Formula, System, Method, Remark, Indium-115 quadrupolar coupling C_Q [MHz], ηQ
amorphous In-Zn mixed oxide with a molar In-to-Zn ratio of 2:1, "In atom (bonded to 5 O; 3.90 Å from the defect) at interstitial H (charge +1; as a hydroxyl; nearest metals Zn at 2.3 Å, In at 2.6 Å, In at 2.7 Å, In at 2.8 Å and In at 3.0 Å)", DFT-r2SCAN, "such values missed their lab check, which had only other elements; a learned potential made the glass", 201, 0.73
amorphous oxide with a metal composition of In:Ga:Zn = 3:1:1, "In atom (bonded to 6 O at 2.08 to 2.61 Å), quenched structure 7, no defects", DFT-r2SCAN, "such values missed their lab check, which had only other elements; a learned potential made the glass", 279, 0.88